DFT results

1. Cu2CdSiSe4 [Pmn21]: r2SCAN mean on site force constant (Cu) 61 N/m, mean on site force constant (Cd) 81 N/m, mean on site force constant (Si) 223 N/m, mean on site force constant (Se) 143 N/m
2. ZnWN₂ [P6₃/mmc, #194]: r2SCAN mean on site force constant (Zn) 103 N/m, mean on site force constant (W) 606 N/m, mean on site force constant (N) 260 N/m
3. Sr3MgPtO6 [R-3c]: r2SCAN mean on site force constant (Sr) 127 N/m, mean on site force constant (Mg) 137 N/m, mean on site force constant (Pt) 712 N/m, mean on site force constant (O) 174 N/m
4. 2H-TaSe2 [P63/mmc]: r²SCAN+rVV10 mean on site force constant (Ta) 236 N/m, mean on site force constant (Se) 160 N/m
5. dicesium uranium hexachloride [P-3m1, #164]: r²SCAN+U mean on site force constant (Cs) 17 N/m, mean on site force constant (U) 255 N/m, mean on site force constant (Cl) 54 N/m
6. Tl₂HfSe₃ [P2₁/m, #11]: r²SCAN+rVV10 mean on site force constant (Tl) 30 N/m, mean on site force constant (Hf) 141 N/m, mean on site force constant (Se) 94 N/m
7. HfZrGe₂O₈ [I-4m2, #119]: r2SCAN mean on site force constant (Hf) 341 N/m, mean on site force constant (Zr) 345 N/m, mean on site force constant (Ge) 609 N/m, mean on site force constant (O) 276 N/m
8. barium dichloride [P-62m, #189]: r²SCAN+rVV10 mean on site force constant (Ba) 74 N/m, mean on site force constant (Cl) 49 N/m
9. MnFeSi₂O₆ [C2/c, #15]: r²SCAN+U mean on site force constant (Mn) 141 N/m, mean on site force constant (Fe) 182 N/m, mean on site force constant (Si) 723 N/m, mean on site force constant (O) 319 N/m
10. C4H12Cl2FeO4 [P21/c]: r²SCAN+rVV10 mean on site force constant (Fe) 148 N/m, mean on site force constant (H) 239 N/m, mean on site force constant (C) 820 N/m, mean on site force constant (O) 500 N/m, mean on site force constant (Cl) 57 N/m
11. half-Heusler HoNiBi: r2SCAN mean on site force constant (Ho) 131 N/m, mean on site force constant (Ni) 86 N/m, mean on site force constant (Bi) 140 N/m
12. La3AlO [Pm-3m]: r²SCAN+rVV10 mean on site force constant (La) 91 N/m, mean on site force constant (Al) 48 N/m, mean on site force constant (O) 115 N/m